When the reaction Ru(CH3NC(CH3)NCH2)(Me-amd)* → Ru(Me-amd)* + CH3NC(CH3)NCH2* on Al/Ru-terminated RuAl(110) (Me-amd: N,N'-dimethylacetamidinate) is calculated with rev-vdW-DF2 (remark: this method puts whole depositions too far uphill), the reaction energy for separately adsorbed reactants and products is 0.42 eV.

We ran rev-vdW-DF2 on the reaction O3* → O2* + O* on Rh(211) precovered with 1.7 (Cp) per nm² (1.78 nm² cell) (remark: not checked against measurements; an adsorbed state may be short-lived; it may split as it lands; the search may have missed a lower arrangement of the layer) and found that its reaction energy for separately adsorbed reactants and products is -2.86 eV.

When the step in which adsorbed CHCHCHC and adsorbed O react to give adsorbed CCHCHC and adsorbed OH on Ir(100) is calculated with RPBE//rev-vdW-DF2 (remark: not checked against measurements), the reaction energy for separately adsorbed reactants and products is -0.23 eV.

When the decomposition of SiH$_{4}$* to SiH$_{3}$* + H* over silicon-terminated Mo$_{3}$Si(110) with preadsorbed chlorine (8.9 atoms/nm²) (supercell area of 1.35 nm²) is calculated with optB88-vdW//rev-vdW-DF2 (remark: not checked against measurements; the layer rearranges into a higher form than its reference, and a lower one may exist), the reaction energy for separately adsorbed reactants and products is 0.77 eV.

When the etch step (*Si)2(*SiF)CF + F(g) → (*Si)(*SiF)CF2 + *Si• (F• breaking the C-Si back bond, from the C side; C in place of the reacting Si atom) on Si(100) 2×1 with both atoms of every dimer bearing one F (1.18 nm² supercell) is calculated with r2SCAN+rVV10 (remark: not checked against measurements), the ΔE$_{rxn}$ (separated reactants → product) is -2.16 eV.

When the reaction SiH3CH3* → SiH2CH3* + H* on Si-terminated CoSi2(111) precovered with 0.7 iPr-dad per nm² (1.49 nm² cell, iPr-dad: 1,4-diisopropyl-1,4-diazabutadiene) is calculated with r2SCAN+rVV10//rev-vdW-DF2 (remark: not checked against measurements), the reaction energy for separately adsorbed reactants and products is -1.24 eV.

When the reaction Sn-O + H2 → Sn-H + H-O of one molecule with one Sn-O bond in amorphous ZnSnO$_{3}$ network (one representative bond of length 2.18 Å between the attacked Sn (bound to 6 O) and the departing O (bound to 1 Zn and 2 Sn, at 96° and 118° to the bond)) is calculated with r2SCAN on r2SCAN+rVV10 geometries (remark: the same calculation in r2SCAN+rVV10 missed its lab check on reaction energies; a learned potential made the glass; the search is unsure in glasses with a metal; reducing the cations instead may be far more favourable; the molecule falls apart with no barrier), the reaction energy relative to the gas-phase molecule and the pristine glass (negative = exothermic) is 1.36 eV.

When the reaction Ga(C2H5)3(g) + H* → Ga(C2H5)2* + C2H6(g) (exchange with a surface group; the molecule's C atom bonds to the surface group's H atom, and the rest of the molecule stays on the surface) at a surface Al atom on H-covered AlN(0001) (H on three top atoms in four, 1.00 nm² cell) is calculated with r2SCAN+rVV10 (remark: not checked against measurements; other bonds change too), the net reaction energy including product desorption, from separated reactants to separated products is -2.51 eV, the reaction energy excluding product desorption (separated reactants to adsorbed products) is -3.14 eV and the energy required to desorb the gaseous product is 0.64 eV.

When the reaction AlMe3 → AlMe2* + Me* (dissociative adsorption) on bare Ge(100), with buckled dimers (p(2×2)) (1.28 nm² cell) is calculated with HSE06-D3(BJ)//r2SCAN+rVV10 (remark: not checked against measurements), the reaction energy ΔE, separated reactants → product is -1.94 eV and the ΔE$_{rxn}$ from the separated reactants to the product, at the most favourable site found is -2.07 eV.

We ran HSE06-D3(BJ)//r2SCAN+rVV10 on the etch step *InBr2 + Br2(g) → *InBr2-Br + Br (on 1 As), where Br is shared with In (Br2 splitting its Br-Br bond; once the site has reacted with 2 Br2) on clean InAs(110) surface (1.57 nm² supercell) (remark: not checked against measurements) and found that its ΔE$_{rxn}$ (separated reactants → product) is -2.98 eV.

We ran RPBE//rev-vdW-DF2 on the reaction cyclo[C(CH3)(NCH3)N(CH3)SiH]* → SiHN(C(CH3)(NCH3))(CH3)* on Ni/Si-terminated NiSi(010) (axes b < a < c) (remark: not checked against measurements) and found that its reaction energy for separately adsorbed reactants and products is -0.50 eV.

We ran r2SCAN+rVV10//rev-vdW-DF2 on removal of the CH$_{3}$N(CH$_{2}$)CH$_{2}$CH(CH$_{3}$)O ligand from adsorbed Ni(CH$_{3}$N(CH$_{2}$)CH$_{2}$CH(CH$_{3}$)O) on Ni(111) to form Ni* + CH$_{3}$N(CH$_{2}$)CH$_{2}$CH(CH$_{3}$)O* (remark: this method puts whole depositions too far uphill) and found that its reaction energy for separately adsorbed reactants and products is 0.25 eV.